a-InGaZnO₄ obtained at a quenching rate of 270 K ps⁻¹, O atom (bonded to 1 In and 2 Ga; 3.75 Å from the defect) at an O vacancy holding one H (charge -1; as H on metal; the missing O was bonded to 2 In and 1 Ga; nearest metals Ga at 1.6 Å, In at 2.1 Å, In at 2.7 Å, Ga at 3.5 Å and Ga at 3.6 Å) / r²SCAN (remark: not checked against measurements; a learned potential made the glass; it may ionize in a larger cell; metals trap two of the electrons, and in HSE06 such forms are almost never as stable as charge +1; without the cell's charged background, about 0.2 eV higher per unit of positive charge; with the core hole its sign may differ) / initial-state O 1s core-level binding energy shift relative to the O average in the defect-free film: 0.78 eV / initial-state O 1s core-level shift (CLS) from the same atom's binding energy in the pristine structure: -0.14 eV